Computed values

## BaPdRhCd in Pmn21
HSE06 results
remark: doubtful: it includes the strain energy of another functional's geometry
excess enthalpy over a mechanical mixture of Pmmn BaPd2Cd and Pmmn BaRh2Cd: 36.09 meV atom⁻¹